Computed values

r²SCAN+rVV10//rev-vdW-DF2 predicts that surface decomposition of SiCl₂F* to SiCl₂* + F* on the Si termination of tetragonal-phase MoSi₂(112) (remark: not checked against measurements) has a reaction energy (each species adsorbed separately) of -0.22 eV. r²SCAN+rVV10 predicts that the reaction F* + BF2* → BF3 (ligand's removal by a reducing agent's fragment; following BF3 → BF2* + F*; the grafted B is bonded to one Ru of the surface) on clean Ru(0001) (1.01 nm² supercell) (remark: not checked against measurements) has a reaction energy (to the separated products) of -0.05 eV, a reaction energy (to the adsorbed products, before desorption) of -0.42 eV and a desorption energy of the gaseous product of 0.37 eV. HSE06-D3(BJ)//r²SCAN+rVV10 predicts that the reaction OH* + CF3C2H4SH → C3H4F3S* + H2O on a-SiO₂ slab with 4.1 surface OH per nm² (surface cell area 1.45 nm²) (remark: not checked against measurements; one patch of a glass that a learned potential made; the slab has a lower form) has a reaction energy (from the separated reactants to the adsorbed products) of 0.21 eV, a reaction energy (from the separated reactants to the separated products) of 0.29 eV and a desorption energy of the gaseous product of 0.08 eV. optB88-vdW//r²SCAN+rVV10 gives the reaction MoO2Cl2 → MoOCl2(H)* + O* (in which the surface's Si-Si bond parts, with what it took from the surface in brackets) on OH/H-terminated Si(100)-(2×1) (one of each per dimer, all OH on the same side of the dimer row) (surface cell area 1.18 nm²) (remark: not checked against measurements; other bonds change too) a reaction energy (from the separated reactants to the adsorbed products) of -1.99 eV. r²SCAN on r²SCAN+rVV10 geometries predicts that the reaction Si-CH3 + H2S → Si-SH + CH4 of one molecule with one Si-CH3 bond in hydrogenated amorphous silicon carbon nitride (SiCN:H) with 39 at.% H (model composition Si₃₆N₂₂C₂₈H₅₄) (local environment of one bond selected as typical: 1.87 Å long, 1 H and 3 C on the attacked Si, 3 H and 1 Si on the outgoing C, whose other bonds lie at 105°, 113° and 114° to it) (remark: the same calculation in r2SCAN+rVV10 missed its lab check on reaction energies; the glass is a bond-switching model) has a reaction energy (from the free gas and the empty glass, with the by-product removed to the gas, negative if favourable) of -0.81 eV. RPBE//rev-vdW-DF2 predicts that CH₃NCHC* dissociation to CH₂NCHC* + H* on the CoSi(100) surface exposing both Co and Si (remark: not checked against measurements) has a reaction energy (each species adsorbed separately) of 1.09 eV. rev-vdW-DF2 predicts that *BOH → *OH + *B over W(110) (remark: not checked against measurements) has a reaction energy (each species adsorbed separately) of 0.09 eV. rev-vdW-DF2 predicts that scission of chemisorbed PF₂ into adsorbed PF and adsorbed F on CsCl-type RuSi(110) with Ru/Si termination (remark: not checked against measurements) has a reaction energy (each species adsorbed separately) of 0.16 eV. rev-vdW-DF2 predicts that *CH₃C(C)CH₂ → *CH₃C(C)CH + *H over Ni(111) (remark: not checked against measurements) has a reaction energy (each species adsorbed separately) of -0.08 eV. r²SCAN+rVV10//rev-vdW-DF2 gives the reaction dmap* → CH3N(CH3)CH2C(CH3)O* + H* on Ni/Si-terminated NiSi(010) (axes b < a < c) (dmap: 1-dimethylamino-2-propoxide) (remark: not checked against measurements) a reaction energy (each species adsorbed separately) of -0.41 eV. RPBE//rev-vdW-DF2 gives cleavage of CH₃CH(CH₂)NCHCNC(CH₂)CH₂* into CH₃CH(CH₂)NCHCNCCH₂* and CH₂* on δ-Ni₂Si(100) terminated by Ni (axis convention b < a < c) (remark: not checked against measurements) a reaction energy (each species adsorbed separately) of 0.71 eV. rev-vdW-DF2 gives the reaction Si2H6* → 2 SiH3* on Si-terminated MnP-type RhSi(011) (axes b < a < c) (remark: not checked against measurements) a reaction energy (each species adsorbed separately) of -1.53 eV. rev-vdW-DF2 predicts that the reaction Ta(NH)Br2* → Ta(HBr)NBr* on N-terminated ε-TaN(10-11) (remark: this method puts whole depositions too far uphill) has a reaction energy (each species adsorbed separately) of 2.26 eV. r²SCAN+rVV10//rev-vdW-DF2 gives CHNH* dissociation into HCN* + H* on ScSi(010) (Sc/Si termination, c < a < b setting) (remark: not checked against measurements) a reaction energy (each species adsorbed separately) of 0.05 eV. r²SCAN+rVV10 gives the reaction Ru(tmm)(CO)3 → Ru(tmm)(CO)2* + CO (Ru(tmm)(CO)3 = tricarbonyl(trimethylenemethane)ruthenium) at a full inhibitor layer of bis(dimethylamino)dimethylsilane (bound by SiMe2(NMe2)2 + H* → SiC4H12N* + C2H7N; 1.8 per nm²), less one molecule per cell, on a-Al₂O₃ slab with 7.2 surface OH per nm² (surface cell area 1.11 nm²) (remark: not checked against measurements; one patch of a glass that a learned potential made; the slab has a lower form) a reaction energy (from the separated reactants to the adsorbed products) of 0.11 eV and a reaction energy (from the separated reactants to the separated products) of 0.46 eV. RPBE//rev-vdW-DF2 predicts that the reaction C2H4* → 2 CH2* on Al-terminated θ-CuAl2(001) (remark: not checked against measurements) has a reaction energy (each species adsorbed separately) of -0.61 eV. optB88-vdW//rev-vdW-DF2 predicts that the reaction SiH2OH* → SiHOH* + H* on Si-terminated tetragonal WSi2(112) (remark: not checked against measurements) has a reaction energy (each species adsorbed separately) of -0.30 eV. r²SCAN+rVV10//rev-vdW-DF2 predicts that dissociation of adsorbed Mo(CH₂CHCH) into Mo* and CH₂CHCH* on Mo(110) (remark: this method puts whole depositions too far uphill) has a reaction energy (each species adsorbed separately) of -0.26 eV. RPBE//rev-vdW-DF2 gives hydrogen abstraction from CH₃OH* by acac*, yielding CH₃O* and Hacac*, on Ir(211) (Hacac: acetylacetone (enol), acac: acetylacetonate) (remark: not checked against measurements) a reaction energy (each species adsorbed separately) of -0.01 eV. r²SCAN+rVV10//rev-vdW-DF2 gives Ti(NH₂)I₃* dissociation to Ti(NH₂)I₂* + I* on the TiN(100) surface exposing both N and Ti (remark: this method puts whole depositions too far uphill) a reaction energy (each species adsorbed separately) of 0.59 eV. rev-vdW-DF2 gives the reaction Rh(cod)(Cp)* → Rh(cod)* + (Cp)* on Rh(111) (cod: 1,5-cyclooctadiene) (remark: this method puts whole depositions too far uphill) a reaction energy (each species adsorbed separately) of -2.05 eV. r²SCAN+rVV10//rev-vdW-DF2 gives the elementary step CCHCCHC* + * → CCHC* + CHC* on Co(0001) (remark: not checked against measurements; its magnetic state may differ from rev-vdW-DF2's) a reaction energy (each species adsorbed separately) of 0.24 eV. r²SCAN on r²SCAN+rVV10 geometries gives the reaction P-O + H2 → P-H + H-O of one molecule with one P-O bond in BPSG with an atomic ratio B:P:Si = 3:2:14 (modeled as Si₂₈B₆P₄O₇₅) (at one 1.56 Å bond between the attacked P (bonded to 4 O) and the leaving O (bonded to 1 P and 1 Si, bond angle 152°), selected for its low transition state) (remark: the same calculation in r2SCAN+rVV10 missed its lab check on reaction energies; the glass is a bond-switching model; other bonds change too) a reaction energy (from the free gas and the empty glass, negative if favourable) of 0.60 eV. rev-vdW-DF2//r²SCAN+rVV10 gives the etch step (*Si)GeF3 + F(g) → *Si• + GeF4(g) (F• breaking the last Ge-Si back bond, from the Ge side; once the site has reacted with 2 F2) on Si₀.₅Ge₀.₅(100)-2×1 capped with one F per dimer atom (1.22 nm² cell, Ge site starting with 1.70, 1.74 and 1.75 Å bonds to F and one 2.38 Å bond to Si) (remark: not checked against measurements; one random arrangement of the alloy) a reaction energy (from the separated reactants to the separated products) of -3.05 eV. rev-vdW-DF2 predicts that H atom transfer from adsorbed AlHF to the Al-terminated RuAl(100) surface, leaving AlF* (remark: this method puts whole depositions too far uphill) has a reaction energy (each species adsorbed separately) of 0.60 eV. optB88-vdW//rev-vdW-DF2 predicts that Cl atom transfer from adsorbed SiCl₃I to the Si-terminated NbSi₂(101̄2) surface, leaving SiCl₂I* (remark: not checked against measurements) has a reaction energy (each species adsorbed separately) of -1.31 eV. rev-vdW-DF2 on r²SCAN+rVV10 geometries predicts that the reaction Mg-O + HF → Mg-F + H-O of one molecule with one Mg-O bond in amorphous MgSiO₃ network (lowest value found among bonds of this type) (remark: the same calculation in r2SCAN+rVV10 missed its lab check on reaction energies; a learned potential made the glass; the search is unsure in glasses with a metal) has a reaction energy (from the free gas and the empty glass, negative if favourable) of -1.63 eV. rev-vdW-DF2//r²SCAN+rVV10 gives the reaction O-H* + RuCpEt(CO)2 → O-RuEt(CO)2* + CpH (RuCpEt(CO)2 = dicarbonyl(cyclopentadienyl)(ethyl)ruthenium) on β-Si₃N₄(0001) with 6.0 OH/nm² and 6.0 NH/nm² (surface cell area 1.50 nm²) (remark: not checked against measurements; the slab has a lower form) a reaction energy (from the separated reactants to the adsorbed products) of 0.42 eV, a reaction energy (from the separated reactants to the separated products) of 1.27 eV and a desorption energy of the gaseous product of 0.85 eV. HSE06-D3(BJ)//r²SCAN+rVV10 predicts that the reaction [C2H3O2]* + HfCp2Cl2 → Cl* + [C2H3O2]Hf(C5H5)2Cl* (HfCp2Cl2 = dichlorobis(cyclopentadienyl)hafnium) at a full inhibitor layer of acetic acid (bound by AcOH + OH* → C2H3O2* + H2O; 6.7 per nm²) on amorphous HfO2 with 6.7 OH per nm² (1.19 nm² cell) (remark: not checked against measurements; in the adsorbed product the ligand only bridges to the surface; one patch of a glass that a learned potential made) has a reaction energy (from the separated reactants to the adsorbed products) of 0.15 eV. HSE06-D3(BJ)//r²SCAN+rVV10 predicts that the reaction HfCp2Cl2 → Hf(C5H5)2Cl* + Cl* (HfCp2Cl2 = dichlorobis(cyclopentadienyl)hafnium) on amorphous TiO2 with 4.1 OH per nm² (1.46 nm² cell) (remark: not checked against measurements; one patch of a glass that a learned potential made) has a reaction energy (from the separated reactants to the adsorbed products, with the surface annealed) of -1.75 eV. optB88-vdW//rev-vdW-DF2 gives the reaction Co(CH₃C(O)CHC(CH₂)O)* → Co* + CH₃C(O)CHC(CH₂)O* on Al/Co-terminated CoAl(110) (remark: this method puts whole depositions too far uphill; the program warned about an electronic state) a reaction energy (each species adsorbed separately) of 0.03 eV. r²SCAN+rVV10//rev-vdW-DF2 predicts that H atom transfer from adsorbed CH₂CHCHC to the Si-terminated CoSi₂(111) surface, leaving CHCHCHC* (remark: not checked against measurements) has a reaction energy (each species adsorbed separately) of -0.23 eV.